Computed values

[RPBE//r2SCAN+rVV10] β-Si3N4(0001) with 6.0 Si-H and 6.0 NH per nm², etch step (*N)2(*NH)SiH + HF(g) → (*N)2SiHF···*NH2 (HF adding across the Si-N back bond (to *NH)), 1.50 nm² cell (remark: not checked against measurements): adsorption energy before reaction (negative if bound) = -0.13 eV, reaction energy (from the separated reactants to the product) = 0.42 eV
[rev-vdW-DF2//r2SCAN+rVV10] α-quartz SiO2(0001) slab terminated with 9.7 fluorine atoms per nm², etch step (*O)SiF3 + ClF3(g) → *OClF2 + SiF4(g) (ClF3 breaking the last Si-O back bond; once the site has reacted with 1 HF), 1.44 nm² slab model (remark: not checked against measurements): adsorption energy before reaction (negative if bound) = -0.21 eV, reaction energy (from the separated reactants to the separated products) = -0.08 eV, reaction energy (from the separated reactants to the separated products, at the best site found) = -0.26 eV, reaction energy (from the separated reactants to the adsorbed products, before desorption) = -0.25 eV
[r2SCAN+rVV10] clean, dimer-reconstructed Si0.5Ge0.5(100) with buckled dimers in a p(2×2) cell, etch step PF3(g) → F (on 1 Si) + PF2 (on 1 Ge) (PF3 breaking its P-F bond), 1.22 nm² slab model (remark: not checked against measurements; one random arrangement of the alloy): adsorption energy before reaction (negative if bound) = -0.98 eV, reaction energy (from the separated reactants to the product) = -1.51 eV
[HSE06-D3(BJ)//r2SCAN+rVV10 with a ωB97M-V cluster correction] F-terminated Ge(110) (one F per surface Ge atom), etch step (*Ge)(*GeF)GeF2 + HCl(g) → (*Ge)GeClF2 + *GeHF (HCl breaking the Ge-Ge chain bond; once the site has reacted with 1 F2), 1.36 nm² slab model (remark: not checked against measurements): adsorption energy before reaction (negative if bound) = -0.37 eV, reaction energy (from the separated reactants to the product) = -0.34 eV
[RPBE//r2SCAN+rVV10] bare anatase TiO2(101), reaction SiH3(NiPr2) → SiH3* + NiPr2* (dissociative adsorption), 1.16 nm² cell (remark: not checked against measurements): adsorption energy before reaction (negative if bound) = 0.38 eV, reaction energy (from the separated reactants to the product) = 0.93 eV, reaction energy (from the separated reactants to the product, at the best site found) = 0.82 eV
[RPBE//r2SCAN+rVV10] tetragonal SrTiO3(001) (clean, SrO-terminated), etch step CF4(g) → CF3 (on 1 O and 1 Sr) + F (on 4 Sr and 1 Ti), with the surface's Ti-O, Sr-O and Sr-O parted (CF4 breaking its C-F bond), A = 1.21 nm² per surface cell (remark: not checked against measurements): adsorption energy before reaction (negative if bound) = 0.09 eV, reaction energy (from the separated reactants to the product) = -2.93 eV
[HSE06-D3(BJ)//r2SCAN+rVV10 with a ωB97M-V cluster correction] Si(100)-(2×1), with one Cl on each dimer atom, etch step Cl2(g) → Cl (held as an anion, near the surface but with no covalent bond to it) + Cl (on the site's own Si and its neighbour Si), with the surface's Si-Si parted (the first reaction of Cl2 near the Si-Ge back bond of (*Ge)(*Si)(*SiCl)SiCl; Ge in place of one of the site's Si neighbours), 1.18 nm² cell (remark: not checked against measurements): adsorption energy before reaction (negative if bound) = -0.16 eV, reaction energy (from the separated reactants to the product) = 0.11 eV
[HSE06-D3(BJ)//r2SCAN+rVV10] hydroxylated monoclinic HfO2(-111), with 2.3 terminal OH and 2.3 bridging OH per nm², reaction O-H* + ZrCl4 → O-ZrCl3* + HCl (first ligand exchange), 1.31 nm² cell (remark: not checked against measurements; other bonds change too): adsorption energy before reaction (negative if bound) = -3.27 eV
[RPBE//r2SCAN+rVV10] GaN(0001) with three F for every four top Ga atoms, ligand transfer F* + Hacac → acac* + HF, which hands acac to a top Ga atom (originally bonded to 3 N and 3 F), A = 1.40 nm² per surface cell (remark: not checked against measurements; the polar slab has an unscreened field): adsorption energy before reaction (negative if bound) = -1.22 eV
[HSE06-D3(BJ)//r2SCAN+rVV10] NiCl2(10-14), ligand transfer Cl* + Zn(CH3)2 → CH3* + ZnCl(CH3), which hands CH3 to a top Ni atom (originally bonded to 5 Cl), 1.44 nm² cell (remark: not checked against measurements): adsorption energy before reaction (negative if bound) = -0.63 eV